LaLuCO (space group R3m), neutral C vacancy, 28-atom cell, from the pure elements by DFT (PBEsol) -> formation energy -0.16 eV